First-principles data

| Compound | Symmetry | Theory | L* (CIELAB colour) | CIELAB a* (+ red, − green) | b* (CIELAB color) | CIELAB chroma C* |
|---|---|---|---|---|---|---|
| Li₄SrIn₈ | I4/mmm, tetragonal | r²SCAN | 87 | 1 | -1 | 2 |
| YRhGa | Pnma | r²SCAN | 76 | -1 | 2 | 2 |
| Ge₃Se₄ | C2/m, monoclinic | r²SCAN | 71 | -1 | -2 | 2 |
| SrMg₂Ga | Cmcm, orthorhombic | r²SCAN | 85 | 0.00 | -1 | 1 |
| YAgIn | P-62m | r²SCAN | 77 | 4 | 5 | 6 |
| AgCu2TiS4 | I-42m | r²SCAN | 63 | 6 | -9 | 11 |
| CaIr2Ga5 | Immm | r²SCAN | 78 | -2 | -1 | 2 |
| CaNiGa₄ | Cmcm, orthorhombic | r²SCAN | 85 | 0.00 | 4 | 4 |
| AuSnTe | P2₁3, cubic | r2SCAN+rVV10 | 80 | -1 | 0.00 | 1 |
| Y2MgInN | P4/mmm | r²SCAN | 72 | -2 | -2 | 3 |
| EuAg₂Al₃ | P6/mmm, hexagonal | r²SCAN | 83 | -2 | 8 | 9 |
| AgAu5Zn2 | Pbam | r²SCAN | 83 | 11 | 12 | 17 |
| Sr2Pd5Cu5 | Pmmm | r²SCAN | 81 | 0.00 | 1 | 1 |
| Hf3Zr2Sb2 | C2/m | r²SCAN | 75 | 1 | 2 | 3 |
| MnFeRh₄Ga₂ | P4/mmm, tetragonal | r²SCAN | 77 | 1 | 1 | 1 |
| Ba₃Ni₇Al₂ | R3̄m, rhombohedral | r²SCAN | 77 | 3 | 3 | 4 |